Simulation summary

Crystal  Symmetry  Case  Theory  E$_{strained}$ − E$_{unstrained}$ [meV per atom]  Half-trace of the in-plane stress tensor (compression negative) [GPa]
trigonal InGaP$_{2}$  No. 156  -2.25% biaxial strain parallel to (10$\bar{1}$0)  GFN1-xTB (tight binding)  10.03  -3.025
rhombohedral Nb$_{3}$Ta$_{3}$PtAl  No. 146  +0.75% biaxial strain parallel to (0001)  PET-OMAD-S (machine-learned potential)  1.419  1.762
trigonal HfZrTiN$_{3}$  No. 156  (0001) plane strained biaxially by +1.5%, remaining dimensions unchanged  PET-OMat-S (machine-learned potential)  8.411  7.809
trigonal SiGe  No. 156  +2% biaxial strain parallel to (10$\bar{1}$0)  Tersoff (force field)  9.407  3.445
rhombohedral Hg$_{5}$Se$_{2}$Te$_{3}$  No. 160  +1% biaxial strain parallel to (001)  Stillinger-Weber (force field)  1.434  0.729
alpha-TeO2  P41212  +3% biaxial strain in the (100) plane, other dimensions held  PBEsol  6.841  2.556
orthorhombic ZrWO$_{5}$  No. 31  +3.6% biaxial strain parallel to (010)  PET-OMAD-S (machine-learned potential)  33.94  8.758
trigonal FePtNi  No. 156  -1% biaxial strain parallel to (0001)  EAM (force field)  2.575  -3.471